WMoGe2Si2 (Amm2), (001) plane strained biaxially by +2%; DFT-r2SCAN; volume 14.7 Å³ per atom
Ga4P2AsSb (P-42m); DFT-r2SCAN; volume 22.9 Å³ per atom